Calculated properties

r2SCAN+rVV10 run on SrFeRuO6 (P312) finished: theoretical bandgap = 0.21 eV
B3PW91 run on Cd3ZnSTe3 (Amm2) finished: theoretical bandgap = 1.19 eV
PBEsol+D3(BJ) run on BaZnO2 (Pna21) finished: theoretical bandgap = 2.29 eV
hybrid DFT (HSE06) run on Pb4CdSTe4(11-20) surface (R-3m), 4.4 Å thin film finished: theoretical bandgap = 1.88 eV
HSEsol run on PtAu(100) surface (Cmmm), 5.6 Å thin film finished: theoretical bandgap = 0.00 eV; vs experiment: bulk Au0.5Pt0.5 (alloy): band gap = 0 eV (metallic, no gap)
HSE12s run on V5Si(010) surface (Cmmm), 6.1 Å thin film finished: theoretical bandgap = 0.00 eV
mBEEF run on ordered HfAs0.5P0.5(11-20) surface (R3m), 7.3 Å thin film finished: theoretical bandgap = 0.00 eV
hybrid DFT (HSE06) run on Hg2ZnTe3(100) surface (I-4m2), 9.0 Å thin film finished: theoretical bandgap = 1.51 eV
HSE06@PBE run on rock-salt NaCl finished: theoretical bandgap = 6.47 eV; vs experiment: band gap = 9.0 eV
HLE17 run on Ag2SnSe3 (Imm2), (010) surface, 18.9 Å film (remark: doubtful: so small a gap may close between the k-points) finished: theoretical bandgap = 0.08 eV; vs experiment: bulk Ag2SnSe3 (phase not stated): band gap = 0.81 eV (293 K, photoelectric measurements)
hybrid DFT (HSE06) run on Fe3Co2(110) surface (P4/mmm), 4.0 Å thin film finished: theoretical bandgap = 0.00 eV
hybrid DFT (HSE06) run on MgY8S4(101) surface (I4/m), 11.0 Å thin film finished: theoretical bandgap = 0.00 eV
TASK run on ordered Mg0.5Cd0.5Te(110) surface (Pmc21), 15.8 Å thin film finished: theoretical bandgap = 3.10 eV
B3PW91 run on La4InGa3O12 (P-1) finished: theoretical bandgap = 5.37 eV
DFT (r2SCAN) run on Ag2HgGeS3Se(010) surface (Cm), 11.9 Å thin film finished: theoretical bandgap = 1.21 eV
hybrid DFT (HSE06) run on Y2Ge5(100) surface (Pmmn), 5.8 Å thin film finished: theoretical bandgap = 0.00 eV